Simulation summary

With r2SCAN+U, we obtain for Bi2 Mn1 O6 Sn1 in R3, no. 146 a largest spin moment within a sphere of 4.18 μB.

Calculations on Cl6 Cu1 Fr2 Mn1 in I4/mmm, no. 139 with r2SCAN+U+rVV10 yield a calculated band gap of 0.60 eV.

Calculations on Ce2BrCl5 in Pm with HSE06 yield a sizes of the largest moments within atomic spheres (Ce) of 0.99 μB.

Calculations on Sc3Ni7Zn2 in R-3m with r²SCAN yield a mean Bader basin volume (Sc) of 11.0 Å³, a mean Bader basin volume (Ni) of 14.5 Å³ and a mean Bader basin volume (Zn) of 13.2 Å³.

With r²SCAN, we obtain for Fr1 Pb1 Sn1 in P4/nmm, no. 129 a plasma frequency of 3.59 eV, a rms Fermi velocity of 9.59 ×10⁵ m/s, a resistivity times mean free path of 38.9 ×10⁻¹⁶ Ω m², a lowest plasma frequency of 0.42 eV, a highest plasma frequency of 4.38 eV and a resistivity times mean free path along best axis of 26.1 ×10⁻¹⁶ Ω m².

Calculations on Al1 La1 Mg1 Zn2 in I-4m2, no. 119 with r²SCAN yield a mean Bader basin volume (La) of 24.4 Å³, a mean Bader basin volume (Mg) of 7.3 Å³, a mean Bader basin volume (Zn) of 26.7 Å³ and a mean Bader basin volume (Al) of 20.9 Å³.

With r²SCAN, we obtain for LuNi2SiH in Cmcm a plasma frequency of 4.01 eV, a rms Fermi velocity of 5.08 ×10⁵ m/s, a resistivity times mean free path of 16.3 ×10⁻¹⁶ Ω m², a lowest plasma frequency of 2.97 eV, a highest plasma frequency of 4.85 eV and a resistivity times mean free path along best axis of 12.5 ×10⁻¹⁶ Ω m².

With r²SCAN, we obtain for Ag5 Mg1 in P-62m, no. 189 a field gradient Vzz (Mg) of -0.03 ×10²¹ V/m².

With r²SCAN, we obtain for As1 B1 Nb2 in P63/mmc, no. 194 a states at the Fermi level of 0.29 per eV per atom.

Calculations on K4 La3 O8 Pu1 in R-3m, no. 166 with r²SCAN yield a site moments (Pu) of 4.40 μB.

Calculations on Cl4 Cs2 Np1 O2 in C2/m, no. 12 with r2SCAN+U yield a mean Bader charge (Cs) of 0.89 e, a mean Bader charge (Np) of 2.73 e, a mean Bader charge (O) of -0.88 e and a mean Bader charge (Cl) of -0.69 e.

Calculations on KNaVO3 in C2/c with r2SCAN+U yield an electron density of states mass of 6.4 m_e, an effective density of conduction states at 300 K of 4.1e+20 per cm³, a distance to the next conduction band of its spin of 0.15 eV, a distance to the conduction bottom of the other spin of 0.67 eV, a hole mass of 6.6 m_e and a hole density of states mass of 8.7 m_e.

With r2SCAN+U+rVV10, we obtain for CeMn2I8 in C2/m a sizes of spin moments (with spin-orbit coupling, Mn) of 4.49 μB.

With r²SCAN, we obtain for HfTi2InC in P4/mmm a quadrupole coupling size (Ti) of 68.6 MHz, a highest NQR line (Ti) of 14.7 MHz, a field gradient Vzz (In) of 3.46 ×10²¹ V/m², a field gradient's asymmetry (In) of 0.03, a quadrupole coupling size (In) of 64.6 MHz and a highest NQR line (In) of 10.8 MHz.

With r²SCAN, we obtain for PbFCl-type NdSF a hole mass (in the ab plane) of 0.46 m_e and a hole mass (along c) of 5.7 m_e.

With r2SCAN shifted to the HSE06 gap+SOC, we obtain for B2 Mg1 O6 Pb2 in C2/m, no. 12 an onset of direct absorption at 1 per μm of 3.78 eV, a calculated onset above band gap of 0.41 eV, an onset of direct absorption at 10 per μm of 4.08 eV, a direct absorption at 589 nm of 0.00 per μm and an efficiency of an ideal solar cell 0.5 μm thick by direct absorption of 0.2 %.

Calculations on Cu1 Rh3 Zr2 in P-3m1, no. 164 with r²SCAN yield a permittivity at 633 nm (ε1) of 5.9 and a permittivity at 633 nm (ε2) of 23.

Calculations on Ag3 Al1 Y4 in P4/mmm, no. 123 with r²SCAN yield a calculated band gap of 0.00 eV.

With r²SCAN, we obtain for B4 Ni5 Sc2 in C2, no. 5 a states at the Fermi level of 0.61 per eV per atom.

Calculations on As1 Cd1 Fe2 O4 in C2/c, no. 15 with r2SCAN+U yield an energy above hull of 351 meV/atom and a density of 6.27 g/cm³.

With r2SCAN+rVV10, we obtain for Ba2 Bi2 S1 Sr2 in I4/mmm, no. 139 a calculated band gap of 0.85 eV.

Calculations on Mg2Rh5ZnP2 in P4/mbm with r²SCAN yield a field gradient Vzz (Mg) of 0.71 ×10²¹ V/m², a field gradient's asymmetry (Mg) of 0.38, a quadrupole coupling size (Mg) of 3.41 MHz, a highest NQR line (Mg) of 0.996 MHz, a field gradient Vzz (Zn) of 0.94 ×10²¹ V/m² and a field gradient's asymmetry (Zn) of 0.00.

Calculations on Eu1 H2 O4 Si1 in I-42d, no. 122 with r2SCAN shifted to the HSE06 gap yield a refractive index at 589 nm (across c) of 1.75 and a refractive index at 589 nm (along c) of 1.71.

Calculations on Mn1 Rh1 Zr2 in P4/mmm, no. 123 with r²SCAN yield a magnetic moment of 0.52 μB per atom.

Calculations on Cs4 O4 Sn1 in P21/c, no. 14 with r2SCAN+rVV10 yield an energy above hull of 0.0 meV/atom, a cohesive energy of 3.69 eV/atom, a density of 5.23 g/cm³ and a formation energy with spin-orbit coupling of -1.696 eV/atom.

Calculations on Al1 Li5 S4 in Pmmn, no. 59 with r²SCAN yield an electrons per atom (filled shells, Al 3p) of 1.7, an electrons per atom (filled shells, S 3p) of 5.2 and a band centre from the valence band top (filled shells, S 3p) of -1.31 eV.

With r²SCAN, we obtain for La2ZrPd9 in P4/mmm a resistivity times mean free path along worst axis of 26.5 ×10⁻¹⁶ Ω m².

Calculations on Al2 Cu1 Ga1 Hf3 Rh2 in Amm2, no. 38 with r²SCAN yield an electrons per atom (filled shells, Ga 4s) of 1.1, a band centre from the Fermi level (filled shells, Ga 4s) of -7.07 eV, an electrons per atom (filled shells, Ga 4p) of 2.5, a band centre from the Fermi level (filled shells, Ga 4p) of -3.23 eV, an electrons per atom (filled shells, Al 3p) of 2.4 and a band centre from the Fermi level (filled shells, Al 3p) of -3.24 eV.

Calculations on C26H36Br2N4O6 in P-1, no. 2 with r2SCAN+rVV10 yield a calculated least direct gap of 3.32 eV.

With r²SCAN, we obtain for RhInGe in P-62m a nearest neighbours (Rh–Ge) of 2.59 Å and a nearest neighbours (Rh–In) of 2.75 Å.

Calculations on Np1 Sb1 in Fm-3m, no. 225 with r2SCAN+rVV10 yield an interband ε2 (3 eV) of 11 and an interband ε2 (5 eV) of 9.7.

Calculations on Cu1 Ni1 Sb2 Sr2 in P-6m2, no. 187 with r2SCAN+rVV10 yield a colour CIELAB (L*) of 65, a colour CIELAB (a*) of -2, a colour CIELAB (b*) of -2 and a colour CIELAB (C*) of 3.